Calculated properties

At the LDA level, a stack of MoSe2, MoSe2 and WSe2 (bottom to top) in AbA BcB CaC stacking (registry given bottom first, anions in caps, strained to a shared lattice constant a) (remark: not checked against measurements) shows an a of 3.247 Å, an out-of-plane potential difference (top minus bottom, in vacuum) of -92.0 mV and a perpendicular 2D polarization P⊥ (positive from bottom to top) of -0.815 pC/m.
At the r²SCAN+rVV10 level, antiparallel bilayer ZrSe2 sliding from AbC AcB to AbC BaC stacking (under 2 GPa of vertical compressive stress, atomic planes lettered upward, capitals mark anions) (remark: not checked against measurements) shows an a (fixed at the monolayer value) of 3.791 Å, a change in electrostatic potential difference across the slab (vacuum above minus vacuum below) of -156.8 mV, an out-of-plane 2D switchable polarisation (magnitude of ΔPz/2) of 0.694 pC/m, an interlayer sliding barrier of 25.26 meV per unit cell, a lateral sliding barrier divided by the in-plane cell area of 2.029 meV/Å^2 and a theoretical shear strength for interlayer slip of 465 MPa.
According to LDA, rhombohedrally stacked 3L-InSe in the AbbA BccB CaaC configuration (stacking sequence read from the bottom up, capital letters denote anions) (remark: not checked against measurements) has an a (fixed at the monolayer value) of 3.951 Å, an out-of-plane potential difference (top minus bottom, in vacuum) of -25.0 mV and a perpendicular 2D polarization P⊥ (positive from bottom to top) of -0.221 pC/m.
At the LDA level, a vertical heterostructure of bottom MoS2 (AbA), middle WS2 (BcB) and top MoS2 (CbC) monolayers (registry given bottom first, anions in caps, strained to a shared lattice constant a) (remark: not checked against measurements) shows an a of 3.124 Å, an out-of-plane potential difference (top minus bottom, in vacuum) of -80.1 mV and a perpendicular 2D polarization P⊥ (positive from bottom to top) of -0.709 pC/m.
At the LDA level, a bilayer of WSSe (S-W-Se from the bottom) on MoSSe (S-Mo-Se from the bottom) sliding from AbA BaB to AbA CbC stacking (registry given bottom first, anions in caps, strained to a shared lattice constant a) (remark: not checked against measurements) shows an a of 3.186 Å, a change in electrostatic potential difference across the slab (vacuum above minus vacuum below) of -20.5 mV, an out-of-plane 2D switchable polarisation (magnitude of ΔPz/2) of 0.091 pC/m, a sliding energy barrier from AbA BaB stacking of 33.84 meV per unit cell, an interlayer sliding barrier per unit area starting from the AbA BaB configuration of 3.849 meV/Å^2 and a sliding energy barrier from AbA CbC stacking of 2.72 meV per unit cell.
At the r²SCAN+rVV10 level, a bilayer of α-In2Se3 (fourfold side up) on α-In2Se3 (fourfold side down) sliding from AbBcA BaCcB to AbBcA CbAaC stacking (sites lettered from the bottom, anions in capitals) (remark: not checked against measurements; a layer's own planes slip at some shifts, so it may keep its form only by symmetry) shows an a (fixed at the monolayer value) of 4.028 Å, a change in electrostatic potential difference across the slab (vacuum above minus vacuum below) of -35.1 mV, an out-of-plane 2D switchable polarisation (magnitude of ΔPz/2) of 0.155 pC/m, an interlayer cohesive energy of 16.15 meV/Å^2 and a theoretical shear strength for interlayer slip of 336 MPa.
At the optB86b-vdW level, a van der Waals stack of 5 MoS2 monolayers in AbA-BcB-AbA-CaC-AcA registry (stacking sequence read from the bottom up, capital letters denote anions) (remark: not checked against measurements) shows an a (fixed at the monolayer value) of 3.161 Å, an areal binding energy per interlayer interface of 25.26 meV/Å^2, an out-of-plane potential difference (top minus bottom, in vacuum) of 59.3 mV and a perpendicular 2D polarization P⊥ (positive from bottom to top) of 0.525 pC/m.
At the LDA level, a monolayer of HfS2 sliding over an identically oriented ZrS2 monolayer from the AbC AbC to the AbC BcA arrangement (registry given bottom first, anions in caps, strained to a shared lattice constant a) (remark: not checked against measurements) shows an a of 3.585 Å, a change in electrostatic potential difference across the slab (vacuum above minus vacuum below) of -25.9 mV, an out-of-plane 2D switchable polarisation (magnitude of ΔPz/2) of 0.115 pC/m, a sliding barrier (out of AbC AbC stacking) of 39.62 meV per unit cell, a sliding barrier per area (out of AbC AbC stacking) of 3.560 meV/Å² and a sliding barrier (out of AbC BcA stacking) of 0.67 meV per unit cell.
At the r²SCAN+rVV10 level, a 5-layer stack of WS2 in AbA CaC BcB CaC AbA stacking (sites lettered from the bottom, anions in capitals) shows an a (fixed at the monolayer value) of 3.173 Å, an out-of-plane potential difference (top minus bottom, in vacuum) of 0.0 mV and a perpendicular 2D polarization P⊥ (positive from bottom to top) of 0.000 pC/m.
At the LDA level, a bilayer of α-In2Se3-type Ga2Se3 (fourfold side down) on α-In2Se3-type Ga2Se3 (fourfold side up) sliding from AcBbA BaAcB to AcBbA CbBaC stacking (stacking sequence read from the bottom up, capital letters denote anions) (remark: not checked against measurements) shows an a (fixed at the monolayer value) of 3.736 Å and a peak interlayer shear stress (out of AcBbA CbBaC stacking) of 356 MPa.
According to rev-vdW-DF2, a parallel bilayer of PtS2 on H-MoTe2 sliding from AbA BcA to AbA CaB stacking (registry given bottom first, anions in caps, strained to a shared lattice constant a) (remark: not checked against measurements) has an a of 3.535 Å, a change in electrostatic potential difference across the slab (vacuum above minus vacuum below) of 203.7 mV and an out-of-plane 2D switchable polarisation (magnitude of ΔPz/2) of 0.902 pC/m.
At the r²SCAN+rVV10 level, a 5-layer stack of H-MoTe2 in AbA BcB CaC AbA BcB stacking (stacking sequence read from the bottom up, capital letters denote anions) shows an a (fixed at the monolayer value) of 3.536 Å.
According to optB86b-vdW, parallel bilayer GaS (lower)/SnS2 (upper) under interlayer sliding (initial stacking AbbA BcA, final stacking AbbA CaB) (registry given bottom first, anions in caps, strained to a shared lattice constant a) (remark: not checked against measurements) has an a of 3.628 Å, a change in electrostatic potential difference across the slab (vacuum above minus vacuum below) of 51.0 mV and an out-of-plane 2D switchable polarisation (magnitude of ΔPz/2) of 0.226 pC/m.
At the optB86b-vdW level, a parallel WSe2 bilayer whose stacking order changes from AbA BcB to AbA CaC as one layer slides over the other (under 4 GPa of vertical compressive stress, atomic planes lettered upward, capitals mark anions) (remark: not checked against measurements) shows an a (fixed at the monolayer value) of 3.297 Å, a change in electrostatic potential difference across the slab (vacuum above minus vacuum below) of 193.9 mV, an out-of-plane 2D switchable polarisation (magnitude of ΔPz/2) of 0.858 pC/m, a 2D elastic stiffness constant C11 of the monolayer of 125.7 N/m and a 2D elastic stiffness constant C12 of the monolayer of 22.8 N/m.
At the LDA level, a 4-layer stack of MoSi2N4 in AbBcBbA BcCaCcB CaAbAaC AbBcBbA stacking (stacking sequence read from the bottom up, capital letters denote anions) (remark: not checked against measurements) shows an a (fixed at the monolayer value) of 2.878 Å, an out-of-plane potential difference (top minus bottom, in vacuum) of 408.0 mV and a perpendicular 2D polarization P⊥ (positive from bottom to top) of 3.613 pC/m.
At the rev-vdW-DF2 level, a 5-layer stack of BN in Ab Bc Ab Ca Ab stacking (sites lettered from the bottom, anions in capitals) (remark: not checked against measurements) shows an a (fixed at the monolayer value) of 2.509 Å, an areal binding energy per interlayer interface of 21.32 meV/Å^2, an out-of-plane potential difference (top minus bottom, in vacuum) of -8.0 mV and a perpendicular 2D polarization P⊥ (positive from bottom to top) of -0.071 pC/m.
At the optB86b-vdW level, antiparallel bilayer PtSe2 sliding from AbC AcB to AbC BaC stacking (stacking sequence read from the bottom up, capital letters denote anions) (remark: not checked against measurements) shows an a (fixed at the monolayer value) of 3.710 Å, a change in electrostatic potential difference across the slab (vacuum above minus vacuum below) of -168.6 mV, an out-of-plane 2D switchable polarisation (magnitude of ΔPz/2) of 0.746 pC/m, a 2D elastic stiffness constant C11 of the monolayer of 72.1 N/m and a 2D elastic stiffness constant C12 of the monolayer of 20.2 N/m.
According to LDA, a 3-layer stack of GaS in AbbA CaaC AbbA stacking (stacking sequence read from the bottom up, capital letters denote anions) (remark: not checked against measurements) has an a (fixed at the monolayer value) of 3.532 Å, an out-of-plane potential difference (top minus bottom, in vacuum) of 0.0 mV and a perpendicular 2D polarization P⊥ (positive from bottom to top) of 0.000 pC/m.
According to LDA, a 180°-twisted heterobilayer of PtSe2 atop ZrS2 sliding from the stacking sequence AbC AcB to AbC BaC (registry given bottom first, anions in caps, strained to a shared lattice constant a) (remark: not checked against measurements) has an a of 3.643 Å, a change in electrostatic potential difference across the slab (vacuum above minus vacuum below) of -139.4 mV, an out-of-plane 2D switchable polarisation (magnitude of ΔPz/2) of 0.617 pC/m, a sliding barrier (out of AbC AcB stacking) of 27.30 meV per unit cell, a sliding barrier per area (out of AbC AcB stacking) of 2.375 meV/Å² and a sliding barrier (out of AbC BaC stacking) of 4.51 meV per unit cell.
At the r²SCAN+rVV10 level, MoSe2 (3 layers, stacking AbA/CaC/AbA) (stacking sequence read from the bottom up, capital letters denote anions) shows an a (fixed at the monolayer value) of 3.302 Å, an out-of-plane potential difference (top minus bottom, in vacuum) of 0.0 mV and a perpendicular 2D polarization P⊥ (positive from bottom to top) of 0.000 pC/m.
At the rev-vdW-DF2 level, antiparallel bilayer HfSe2 sliding from AbC AcB to AbC BaC stacking (under 8 GPa of vertical compressive stress, atomic planes lettered upward, capitals mark anions) (remark: not checked against measurements) shows an a (fixed at the monolayer value) of 3.734 Å, a change in electrostatic potential difference across the slab (vacuum above minus vacuum below) of -189.9 mV, an out-of-plane 2D switchable polarisation (magnitude of ΔPz/2) of 0.841 pC/m, a 2D elastic stiffness constant C11 of the monolayer of 72.4 N/m and a 2D elastic stiffness constant C12 of the monolayer of 13.2 N/m.
According to rev-vdW-DF2, a 3-layer stack of GaSe in AbbA BccB AbbA stacking (sites lettered from the bottom, anions in capitals) (remark: not checked against measurements) has an a (fixed at the monolayer value) of 3.783 Å, an areal binding energy per interlayer interface of 15.63 meV/Å^2, an out-of-plane potential difference (top minus bottom, in vacuum) of 0.0 mV and a perpendicular 2D polarization P⊥ (positive from bottom to top) of 0.000 pC/m.
According to r²SCAN+rVV10, a bilayer of α-In2Se3-type Ga2S3 (fourfold side down) on α-In2Se3-type Ga2S3 (fourfold side up) sliding from AcBbA BaAcB to AcBbA CbBaC stacking (stacking sequence read from the bottom up, capital letters denote anions) (remark: not checked against measurements) has an a (fixed at the monolayer value) of 3.593 Å, a magnitude of the electrostatic potential step across a lone α-In2Se3-type Ga2S3 layer on this lattice of 1.596 V and an interlayer binding energy (in AcBbA BaAcB stacking) of 16.00 meV/Å².
According to rev-vdW-DF2, antiparallel bilayer HfS2 sliding from AbC AcB to AbC BaC stacking (under 4 GPa of vertical compressive stress, atomic planes lettered upward, capitals mark anions) (remark: not checked against measurements) has an a (fixed at the monolayer value) of 3.617 Å, a change in electrostatic potential difference across the slab (vacuum above minus vacuum below) of -84.0 mV, an out-of-plane 2D switchable polarisation (magnitude of ΔPz/2) of 0.372 pC/m, a 2D elastic stiffness constant C11 of the monolayer of 83.9 N/m and a 2D elastic stiffness constant C12 of the monolayer of 14.4 N/m.
According to optB86b-vdW, a bilayer of WSSe (Se-W-S from the bottom) on WSe2 sliding from AbA BaB to AbA CbC stacking (registry given bottom first, anions in caps, strained to a shared lattice constant a) (remark: not checked against measurements) has an a of 3.262 Å, a change in electrostatic potential difference across the slab (vacuum above minus vacuum below) of 6.8 mV and an out-of-plane 2D switchable polarisation (magnitude of ΔPz/2) of 0.030 pC/m.